Ag2CuSn in Pmm2, orthorhombic, +2% (001) biaxial strain by PBE => calculated band-gap energy 0.0 eV
rutile titania by PBE => calculated band-gap energy 1.9 eV; vs lab value: band gap = 3.0 eV (rutile, direct)